SrCu2SiTe4 (space group I222, #23) was studied in DFT (PBEsol) (remark: doubtful: it relaxed to a cell whose proportions differ from the given one's by over 8%), where its E_f equals -0.38 eV per atom.

Ti6Ga2Se (space group Fm-3m, #225) was studied in HSE06 hybrid DFT, where its E_f equals -0.38 eV per atom.

Rb2Hg3Pb2S8 (space group P-1, #2) was studied in MS0 (remark: doubtful: it includes the strain energy of another functional's geometry), where its E_f equals -0.42 eV per atom.

Ti3Si (space group Fm-3m, #225) was studied in optB86b-vdW, where its E_f equals -0.34 eV per atom.

Within r2SCAN meta-GGA, WRh2Al (space group P4/mmm, #123) is found to have an E_f of -0.64 eV per atom.

Within DFT (PBEsol), Na4In4As3P (space group P1, #1) is found to have an E_f of -0.32 eV per atom.

Within RPA@PBEsol, WNiCoCu (space group F-43m, #216) (remark: doubtful: it includes the strain energy of another functional's geometry) is found to have an E_f of 0.19 eV per atom.

TaWCo3Cu (space group R3m, #160) was studied in DFT (PBEsol), where its E_f equals -0.02 eV per atom.